Ir(111), with a quarter layer of O in fcc hollows (2×2), surface Ir atom (bonded to H and 9 Ir, and to Si of the adsorbate; 1.1 Å below the adsorbate-free surface's top heavy atom; one of 3 alike) beside reacted trisilylamine (split into H4NSi3 (on Ir and O) and 5 × H (on Ir)), coverage 0.98 per nm²
functional: r2SCAN+rVV10
remark: other products may be lower
Ir–H bond length: 1.60 Å
min. Ir-Ir bond distance: 2.70 Å
longest Ir–Ir bond: 2.83 Å
r(Ir_surf–Si_ads): 2.35 Å